{"formula": "ZnCd2Se2S", "sg": "Cm, #8", "xc": "r²SCAN", "ΔHf [eV atom⁻¹]": -0.81}